Simulation summary

At the r2SCAN+rVV10 and r2SCAN level, C6H5O3PSn (space group Cc) shows a position of the strongest infrared absorption band of 1045 cm⁻¹, a highest infrared intensity among the vibrational modes of 744 km/mol, a total infrared absorption intensity of 4731 km/mol and an ω$_{LO}$,max of 3185 cm⁻¹.
At the r2SCAN level, Mg$_3$Cs$_4$H$_{10}$ (space group Cmce, orthorhombic) shows a computed electronic band gap of 3.76 eV.
At the r2SCAN level, ordered Sc$_{0.125}$Al$_{0.875}$N (space group Cm, monoclinic) shows a direction-averaged coefficient of linear thermal expansion (CLTE) at 300 K of 3.2 10⁻⁶/K, a mean CLTE, 300 K to 1000 K of 5.0 10⁻⁶/K, a mean linear CTE at 300 K (full QHA) of 3.2 10⁻⁶/K, a thermodynamic Gruneisen parameter (300 K) of 0.78, a (∂P/∂T)_V at 300 K of 1.8 MPa/K and a zero-point volume expansion of 0.79 % of volume.
At the r2SCAN+U level, Ba2MnNbO6 (space group C2/c) shows an average on-site IFC (Ba) of 120 N/m, an average on-site IFC (Mn) of 258 N/m, an average on-site IFC (Nb) of 442 N/m and an average on-site IFC (O) of 164 N/m.
At the r2SCAN level, Gd$_3$La$_{13}$O$_{24}$ (space group C2, monoclinic) shows a one-dimensional rms displacement of La atoms at 298 K of 0.072 Å, a one-dimensional rms displacement of Gd atoms at 298 K of 0.068 Å and a one-dimensional rms displacement of O atoms at 298 K of 0.088 Å.
At the r2SCAN+U and HSE06 level, Cr$_5$MgS$_8$ (space group I$\bar{4}$m2, tetragonal) shows a maximum longitudinal piezoelectric modulus e of 0.13 C/m², a maximum longitudinal piezoelectric coefficient d$_{33}$* of 1.5 pC/N, a maximum shear piezoelectric coefficient d of 5.9 pC/N, an absolute value of the hydrostatic piezoelectric modulus d$_h$ of 0.0 pC/N, a maximum longitudinal piezoelectric voltage coefficient g$_{33}$* of 15.6 mV m/N and a maximum thickness-mode electromechanical coupling coefficient k_t² of 0.1 %.
At the HSE06 level, the Si 2p3/2 core level of α-SrSiO3 (space group C2/c) shows a core-electron binding energy (CEBE) measured from the VB top of 98.47 eV.
At the HSE06+SOC level, holes in the valence band of cubic trisodium bismuthide shows a thermopower S with 1e+18 carriers/cm³ at 600 K of -60 μV K⁻¹, a thermopower S with 1e+19 carriers/cm³ at 600 K of 7 μV K⁻¹, a thermopower S with 1e+20 carriers/cm³ at 600 K of 183 μV K⁻¹ and a thermopower S with 1e+21 carriers/cm³ at 600 K of 83 μV K⁻¹.
At the r2SCAN level, Hf3O3N2 (space group Cm) (remark: signs depend on the cell's orientation) shows a d31 coefficient of 0.4 pC/N, a d32 coefficient of -0.1 pC/N, a d33 coefficient of -1.0 pC/N and a d35 coefficient of -0.7 pC/N.
At the r2SCAN+U level, FeBi$_3$O$_7$ (space group P2$_1$, monoclinic) shows an average on-site IFC (Bi) of 256 N/m, an average on-site IFC (Fe) of 192 N/m and an average on-site IFC (O) of 148 N/m.
At the r2SCAN level, Cu$_2$BiYO$_2$S$_2$ (space group P4mm, tetragonal) shows a specific heat c$_v$ at 298 K of 0.341 J/g·K.
At the r2SCAN+rVV10 level, SnGe$_2$As$_3$ (space group C2/m, monoclinic) (remark: without LO-TO splitting) shows a highest phonon wavenumber at q = 0 (without LO–TO splitting) of 286 cm⁻¹.
According to r2SCAN+U, Mg2Ti7O15 (space group P21/m) has a V/N of 11.5 Å3/atom.
At the PBEsol+U level, IrSrO$_4$ (space group C2/c, monoclinic) shows a high-frequency relative permittivity of 9.21, a vibrational part of the static dielectric constant of 7.67, a refractive index of 3.03, a refractive index anisotropy (Δn) of 1.216, a below-gap reflectance of 0.254 and an electronic polarizability volume of 15.6 Å³ per formula unit.
At the r2SCAN+rVV10 and r2SCAN level, NH$_4$NaPO$_3$F·H$_2$O (space group Pc, monoclinic) (remark: signs depend on the cell's orientation) shows a piezoelectric polarisation per unit strain, e$_{11}$ of -0.04 C/m², a piezoelectric polarisation per unit strain, e$_{12}$ of -0.03 C/m², a piezoelectric polarisation per unit strain, e$_{13}$ of -0.26 C/m², a piezoelectric polarisation per unit strain, e$_{15}$ of -0.03 C/m², a piezoelectric polarisation per unit strain, e$_{24}$ of 0.03 C/m² and a piezoelectric polarisation per unit strain, e$_{26}$ of 0.00 C/m².
According to r2SCAN, Ti$_3$GeO$_8$ (space group C222, orthorhombic) has a position of the strongest infrared absorption band of 289 cm⁻¹, a highest infrared intensity among the vibrational modes of 3562 km/mol, a total infrared absorption intensity of 21172 km/mol and an ω$_{LO}$,max of 851 cm⁻¹.